Calculated properties

crystal & case & functional & remark & result \\
\hline
isolated Mo⁰–Sn⁰ atom pair & lowest electronic state found, head-on collision, vs. center-of-mass energy & scalar-relativistic ωB97M-V & not checked against measurements & distance of closest approach (at 1000 eV) 0.702 Å; distance of closest approach (at 3000 eV) 0.501 Å \\
amorphous SiO$_{2}$ surface bearing 4.1 OH groups per nm² & reaction O-H* + Hf(NMe2)4 → O-Hf(NMe2)3* + HNMe2 (Hf(NMe2)4 = tetrakis(dimethylamido)hafnium) at a full inhibitor layer of butylphosphonic acid (bound by BuPO3H2 + OH* → PC4H10O3* + H2O; 3.4 per nm²), less one molecule per cell,, supercell area of 1.45 nm² & optB88-vdW//r2SCAN+rVV10 & not checked against measurements; one patch of a glass that a learned potential made; the slab has a lower form & reaction energy (from the separated reactants to the adsorbed products) -1.44 eV \\
breakdown of MoO(C$_{2}$H$_{4}$)Cl$_{2}$ already adsorbed on molybdenum (110) into MoOCl$_{2}$* and C$_{2}$H$_{4}$* & - & rev-vdW-DF2 & this method missed its lab check; further bonds break past the saddle & activation barrier from the adsorbed reactant 0.64 eV \\
O vacancy near the amorphous SiO$_{2}$/amorphous InGaZnO$_{4}$ interface & d = 0.3 Å from interface 1 into a-SiO$_{2}$, first shell 1 In / 1 Si / 1 Zn & HSE & one site in one model; a metastable level; this method missed its lab check; includes rebonding & vertical level above valence band of amorphous InGaZnO4 (charge 0 to +1) 0.69 eV; relaxation energy after the vertical transition (charge 0 to +1) 1.70 eV; mass-weighted displacement ΔQ between the charge states (+1/0) 9.4 amu^½ Å \\
reaction CrO$_{2}$F(g) → CrOF(g) + O(g) & - & r2SCAN-D4//ωB97X-D3(BJ) & not checked against measurements & bond dissociation energy at 0 K 5.14 eV \\
anatase TiO$_{2}$ & interstitial boron (B$_\text{i}$) & DD-RSH-CAM + a hydrogenic model with r2SCAN's band mass & a lower state may be missing; this method missed its lab check & transition level above valence band (+3/+2) 4.62 eV; transition level below conduction band (+3/+2) 0.04 eV; transition level above valence band (+2/+1) 4.64 eV; transition level below conduction band (+2/+1) 0.02 eV; transition level above valence band (+1/0) 4.66 eV; transition level below conduction band (+1/0) 0.00 eV \\
a free-standing (011) film of 8 cation layers cut from monoclinic (P21/c) HfO2 & with 1 × (3 O replaced by 2 N) on each face per 37 Å² cell & one-shot HSE06 on r2SCAN+rVV10 orbitals and geometries & not checked against measurements; the k-mesh can miss a band edge & ionisation energy (mean of both faces) 5.80 eV; electron affinity (mean of both faces) 1.47 eV; calculated band gap (counting any surface states) 4.34 eV \\
gas-phase dissociation SiCl3(NEt2) → SiCl2(NEt2) + Cl & - & r2SCAN-D4//ωB97X-D3(BJ) & not checked against measurements & bond dissociation energy at 0 K 4.60 eV \\
gas-phase dissociation Ru(MeCp) → Ru + MeCp & - & r2SCAN-D4//ωB97X-D3(BJ) & not checked against measurements; an atom's spin-orbit lowering may be too small & bond dissociation energy at 0 K 3.07 eV \\
CHNH adsorbed on Si-terminated tetragonal WSi2(112) & - & rev-vdW-DF2 & - & net Bader charge on the adsorbate -0.83 e; work function change on adsorption (one adsorbate per 1.24 nm²) -0.59 eV; highest harmonic wavenumber of the adsorbate 3381 cm-1 \\
the gas-phase reaction GaH2(NiPr2) → GaH2 + NiPr2 & - & ωB97M-V//PBE0-D3(BJ) & not checked against measurements & bond dissociation enthalpy at 298 K 328.9 kJ/mol; Gibbs energy of reaction at 298 K and 1 bar 275 kJ/mol; Gibbs energy of reaction at 500 K and 1 bar 238 kJ/mol; Gibbs energy of reaction at 700 K and 1 bar 202 kJ/mol \\
the reaction AlH(CH3)2Br* + ScBr2* → AlH(CH3)Br* + Sc(CH3)Br2* on Al/Sc-terminated Al3Sc(111) & - & r2SCAN+rVV10//rev-vdW-DF2 & this method puts whole depositions too far uphill & reaction energy (each species adsorbed separately) -0.18 eV \\